[HSE06 hybrid DFT] Sc2Ni6B [Fm-3m] (remark: doubtful: it includes the strain energy of another functional's geometry): ΔEf = -0.50 eV atom⁻¹
[r2SCAN+D3(BJ)-ATM+SOC] Y2BiTe [R-3m] (remark: doubtful: it includes the strain energy of another functional's geometry): ΔEf = -1.36 eV atom⁻¹